Simulation summary

## amorphous HfO₂ surface with an OH density of 6.7 nm⁻², full inhibitor layer of 3-hexyne (bound by hexyne + H* → C6H11*), lateral cell area 1.19 nm², 2.5 molecules per square nanometre
r2SCAN+rVV10 results
remark: this method missed its lab check on layers' densities and losses; one patch of a glass that a learned potential made; this layer may not form
mean energy of reaction per molecule: -1.81 eV
reaction energy of putting back the most weakly held molecule: -1.71 eV

## bare molybdenum(110), full inhibitor layer of methanethiol (bound by MeSH → CH3S* + ½ H2), lateral cell area 1.54 nm², 7.8 molecules per square nanometre
optB88-vdW//r2SCAN+rVV10 results
remark: r2SCAN+rVV10 missed its lab check on layers' densities and losses; its electronic state is in doubt
mean energy of reaction per molecule: -2.05 eV
reaction energy of putting back the most weakly held molecule: -1.35 eV

## bare tungsten(110), full inhibitor layer of 1,3-dimethylimidazol-2-ylidene (bound by IMe → C5H7N2* + ½ H2), lateral cell area 1.48 nm², 3.4 molecules per square nanometre
RPBE//r2SCAN+rVV10 results
remark: r2SCAN+rVV10 missed its lab check on layers' densities and losses; the full layer is bonded otherwise than a lone molecule
mean energy of reaction per molecule: -0.59 eV
reaction energy of putting back the most weakly held molecule: 0.45 eV

## amorphous SiO2 with 4.1 OH per nm², full inhibitor layer of butyl(dimethylamino)dimethylsilane (bound by SiMe2(nBu)(NMe2) + H* → SiC6H15* + C2H7N), 1.45 nm² cell, 2.1 molecules per nm²
HSE06-D3(BJ)//r2SCAN+rVV10 results
remark: r2SCAN+rVV10 missed its lab check on layers' densities and losses; one patch of a glass that a learned potential made; the slab has a lower form
mean energy of reaction per molecule: -1.29 eV
reaction energy of putting back the most weakly held molecule: -1.43 eV

## a-Si₃N₄ with 4.3 NH₂/nm² and 4.3 NH/nm², full inhibitor layer of butanethiol (bound by BuSH + NH2* → C4H9S* + NH3), lateral cell area 1.16 nm², 2.6 molecules per square nanometre
r2SCAN+rVV10 results
remark: this method missed its lab check on layers' densities and losses; one patch of a glass that a learned potential made; the slab has a lower form; this layer may not form
mean energy of reaction per molecule: -0.38 eV
reaction energy of putting back the most weakly held molecule: -0.41 eV

## bare copper(111), full inhibitor layer of 1,2,4-triazole (bound by triazole → C2H2N3* + ½ H2), lateral cell area 1.48 nm², 5.4 molecules per square nanometre
r2SCAN+rVV10 results
remark: this method missed its lab check on layers' densities and losses
mean energy of reaction per molecule: -0.93 eV
reaction energy of putting back the most weakly held molecule: -0.59 eV

## clean TiN (100) facet, full inhibitor layer of hexamethyldisilazane (bound by SiMe3(NHSiMe3) → Si2C6H18N* + ½ H2), lateral cell area 1.78 nm², 1.7 molecules per square nanometre
r2SCAN+rVV10 results
remark: this method missed its lab check on layers' densities and losses; its electronic state is in doubt
mean energy of reaction per molecule: -1.19 eV
reaction energy of putting back the most weakly held molecule: -1.33 eV

## bare ruthenium(0001), full inhibitor layer of 3-hexyne (bound by hexyne → C6H9* + ½ H2), lateral cell area 1.57 nm², 3.2 molecules per square nanometre
RPBE//r2SCAN+rVV10 results
remark: r2SCAN+rVV10 missed its lab check on layers' densities and losses
mean energy of reaction per molecule: -0.51 eV
reaction energy of putting back the most weakly held molecule: 1.30 eV

## amorphous Al2O3 with 7.2 OH per nm², full inhibitor layer of HCOOH (bound by HCOOH + OH* → CHO2* + H2O), 1.11 nm² cell, 4.5 molecules per nm²
HSE06-D3(BJ)//r2SCAN+rVV10 results
remark: r2SCAN+rVV10 missed its lab check on layers' densities and losses; one patch of a glass that a learned potential made; sensitive to the site; the slab has a lower form
mean energy of reaction per molecule: -0.38 eV
reaction energy of putting back the most weakly held molecule: -0.02 eV

## Cu2O(100) with 5.6 bridging OH per nm² (a model of copper's native oxide), full inhibitor layer of (dimethylamino)trimethylsilane (bound by SiMe3(NMe2) + H* → SiC3H9* + C2H7N), 1.43 nm² cell, 2.8 molecules per nm²
rev-vdW-DF2//r2SCAN+rVV10 results
remark: r2SCAN+rVV10 missed its lab check on layers' densities and losses
mean energy of reaction per molecule: -0.81 eV
reaction energy of putting back the most weakly held molecule: -0.77 eV

## clean TiSi₂(001) with the C54 structure, full inhibitor layer of bis(dimethylamino)dimethylsilane (bound by SiMe2(NMe2)2 → SiC4H12N* + C2H6N*), lateral cell area 1.57 nm², 1.3 molecules per square nanometre
r2SCAN+rVV10 results
remark: this method missed its lab check on layers' densities and losses; the slab has a lower form
mean energy of reaction per molecule: -2.09 eV
reaction energy of putting back the most weakly held molecule: -2.15 eV